* am-SiO2 with a surface OH concentration of 4.1 per nm², surface O atom (bonded to H and Si, and to Al of the adsorbate; donating an H bond to O; 1.5 Å below the adsorbate-free surface's top heavy atom) beside intact adsorbed Al(NMe2)3, surface coverage 0.69 nm⁻²: r2SCAN ΔSCF on r2SCAN+rVV10 geometries (remark: its lab check passed, but had no case like this; one small patch, and a learned potential made the glass; the surface is metastable, as it has a lower form; at best metastable, as a reacted form is lower) core-level O 1s binding energy (from the vacuum level of the adsorbate-free surface, calibrated to one measured line) 539.20 eV, core-level O 1s binding-energy shift (relative to the substrate's own line) 0.99 eV, initial-state part of the O 1s shift (relative to the substrate's own line) 1.12 eV, final-state (screening) part of the O 1s shift (relative to the substrate's own line) -0.13 eV
* amorphous Al2O3 sandwiched between Mo(110) electrodes with 6.2 additional O atoms/nm², O atom (bonded to 1 Al at 1.88 Å and 3 Mo at 2.06 to 2.17 Å; 1.2 Å outside the electrode's outer plane) in a stack: LAK ΔSCF on r2SCAN geometries (remark: atoms' shifts narrowly missed their lab check; one small model of the interface; the stack has a lower, rebuilt form; the oxide's binding energies are probably too high) core-level O 1s binding energy (from the Fermi level, calibrated to one measured line) 530.76 eV
* am-InGaZnO4 with a surface OH concentration of 6.9 per nm², surface O atom (bonded to 2 Ga, and to Zn of the adsorbate; 1.2 Å below the adsorbate-free surface's top heavy atom) beside the adsorbed product of the step O-ZnEt* + H2O → O-Zn(OH)* + C2H6 (earlier: ZnEt2 binds at O-H and loses Et as C2H6), surface coverage 0.86 nm⁻²: HSE06 ΔSCF on r2SCAN+rVV10 geometries (remark: its lab check passed, but had no case like this; one small patch, and a learned potential made the glass; the surface is metastable, as it has a lower form; the product may have lower forms) core-level O 1s binding energy (from the vacuum level of the adsorbate-free surface, calibrated to one measured line) 535.76 eV, core-level O 1s binding-energy shift (relative to the substrate's own line) 1.23 eV
* Ru(0001) with 1 ML of H in fcc sites, O atom (in C4H9O; bonded to C, and to 3 Ru of the surface) of reacted butanal (turned into C4H9O (with H from the slab, on Ru)), surface coverage 0.99 nm⁻²: r2SCAN ΔSCF on r2SCAN+rVV10 geometries (remark: its lab check passed, but had no case like this; other products may be lower) core-level O 1s binding energy (from the Fermi level, calibrated to one measured line) 531.21 eV
* clean α-Al2O3(0001), surface O atom (bonded to 3 Al, and to Mo of the adsorbate; 0.1 Å below the adsorbate-free surface's top heavy atom; one of 2 alike) beside the adsorbed product of the step MoCl5 → MoCl4* + Cl*, surface coverage 0.73 nm⁻²: HSE06 ΔSCF on r2SCAN+rVV10 geometries (remark: its lab check passed, but had no case like this; the product may have lower forms) core-level O 1s binding energy (from the vacuum level of the adsorbate-free surface, calibrated to one measured line) 536.00 eV, core-level O 1s binding-energy shift (relative to the substrate's own line) 0.76 eV
* bare Ir(111) slab, O atom (in C4CrO4; bonded to C; O-C 1.15 Å; one of 3 alike) of reacted Cr(CO)6 (split into C4CrO4 (on Ir) and 2 × CO (on Ir)), surface coverage 0.98 nm⁻²: RPBE ΔSCF on r2SCAN+rVV10 geometries (remark: its lab check passed, but had no case like this; other products may be lower) core-level O 1s binding energy (from the Fermi level, calibrated to one measured line) 531.67 eV
* bare C54-TiSi2(001), O atom (bonded to 2 H, and to Ti of the surface) of intact adsorbed H2O, coverage 0.64 per nm²: PBEsol ΔSCF on r2SCAN+rVV10 geometries (remark: its lab check passed, but had no case like this; the thin slab distorts; the surface is metastable, as it has a lower form) core-level O 1s binding energy (from the Fermi level, calibrated to one measured line) 534.16 eV
* SiO2 on (001) silicon (model 2), mean line of the regular O atoms inside the amorphous SiO2 in a stack: HSE06 ΔSCF (remark: one small model of the interface) core-level O 1s binding energy (from the valence band maximum of Si, calibrated to one measured line) 532.24 eV
* hydroxylated wurtzite ZnO(10-10), with 3.0 terminal OH, 3.0 bridging OH and 3.0 H2O per nm², surface O atom (bonded to 3 Zn; accepting an H bond from O; 1.6 Å below the surface's top heavy atom; one of 4 alike): HSE06 ΔSCF on r2SCAN+rVV10 geometries core-level O 1s binding energy (from the vacuum level, calibrated to one measured line) 534.70 eV, core-level O 1s binding-energy shift (relative to the substrate's own line) -0.25 eV
* hydroxylated m-ZrO2(-111) at a bridging OH coverage of 4.5 nm⁻², O atom (in Cl2HHfO; bonded to H and Hf, and to Zr of the surface) of the adsorbed product of the step O-HfCl3* + H2O → O-HfCl2(OH)* + HCl (earlier: HfCl4 binds at O-H and loses Cl as HCl), surface coverage 0.75 nm⁻²: PBEsol ΔSCF on r2SCAN+rVV10 geometries (remark: its lab check passed, but had no case like this; the product may have lower forms) core-level O 1s binding energy (from the vacuum level of the adsorbate-free surface, calibrated to one measured line) 536.00 eV, core-level O 1s binding-energy shift (relative to the substrate's own line) 1.17 eV
* (-111)-oriented monoclinic HfO2 after surface hydroxylation (2.3 × 10¹⁴ terminal and 2.3 × 10¹⁴ bridging OH groups/cm²), O atom (in C9H17HfN2O3; bonded to H and O, and to Hf of the surface; donating an H bond to O) of the adsorbed product of the step O-Hf(C5H5)(NMe2)2* + O3 → O-Hf(C5H5)(NMe2)(NMeCH2-OOOH)* (earlier: HfCp(NMe2)3 binds at O-H and loses NMe2 as HNMe2), surface coverage 0.76 nm⁻²: HSE06 ΔSCF on r2SCAN+rVV10 geometries (remark: its lab check passed, but had no case like this; the product may have lower forms; less sure, as electrons probably drifted into a level that the hole pulls down) core-level O 1s binding energy (from the vacuum level of the adsorbate-free surface, calibrated to one measured line) 538.31 eV, core-level O 1s binding-energy shift (relative to the substrate's own line) 3.12 eV
* SiO2 on unstrained Si0.25Ge0.75(001), mean line of the regular O atoms inside the amorphous SiO2 in a stack: r2SCAN ΔSCF on HSE06 geometries (remark: one small model of the interface; the alloy is an ordered stand-in) core-level O 1s binding energy (from the valence band maximum of Si0.25Ge0.75, calibrated to one measured line) 533.16 eV